NaIn₂S₃ (P3̄m1) was studied in r2SCAN+rVV10, where its formation energy equals -0.93 eV/atom.
PbPtTe (P2₁3) was studied in r2SCAN, where its formation energy equals -0.42 eV/atom.